Calculated properties

[RPBE] diffusion of the pair of substitutional P and a vacancy on Rh sites along the Σ5 (310)[001] symmetric tilt grain boundary in CsCl-type RhAl (remark: not checked against measurements): segregation energy from the same defect in bulk RhAl (negative if bound) = -2.46 eV